DFT results

Compound & Space group & Case & Method & Remark & Result \\
\hline
OsOCl2 & Immm & - & SevenNet-0 (machine-learned potential) & doubtful: it includes the strain energy of another functional's geometry & ΔEf -0.74 eV per atom \\
V2MoFe & Fm-3m & - & DFT (LDA) & - & density of states within about 0.2 eV of the Fermi energy 0.595 states/eV per atom \\
B7AlN8 & P3m1 & - & HSE06+BSE & - & ground-state direct-exciton binding energy 0.943 eV; lowest optically allowed excitonic transition energy 5.024 eV; refractive index n at 589 nm with electron-hole interaction 2.111 \\
AcZn2PN4 & I-42m & (100) biaxial strain, ε = +1.5% & r2SCAN+rVV10 & - & volume per atom 12.6 Å³ per atom \\
PtCu2Al2 & P3m1 & - & hybrid DFT (HSE06) & - & calculated VBM–CBM gap 0.00 eV \\
LiHgI3 & C2/m & - & r2SCAN+D3(BJ) & - & unit cell dimension a 14.47 Å; b-axis length 4.314 Å; lattice constant c 11.77 Å; ρ_calc 5.328 g cm⁻³; average nearest-neighbour interatomic distance 2.813 Å; conventional unit cell angle β 93.83 degrees \\
BaRh3B2 & P6/mmm & (0001) biaxial strain, ε = +2% & DFT (r2SCAN) & - & lowest zone-centre optic mode frequency (negative when imaginary) 78.45 cm-1 \\
Ag5Si & Amm2 & - & HSE12 & - & density of states within about 0.4 eV of the Fermi energy 0.271 states/eV per atom \\
BaMg2SeS2 & Immm & +1.5% [001] uniaxial strain & DFT (r2SCAN) & - & low-frequency dielectric constant 14.3 \\
TiCr2SiC4 & P3m1 & - & DFT-PBEsol & doubtful; without LO-TO splitting & maximum zone-center phonon frequency (no LO-TO splitting) 747 cm-1 \\
LuNi4Al & F-43m & - & rMS-RPBEl & - & density of states within about 0.2 eV of the Fermi energy 0.767 states/eV per atom \\
Ti2Pt3 & C2/m & - & MACE-MPA-0 (machine-learned potential) & - & ΔEf -0.91 eV per atom \\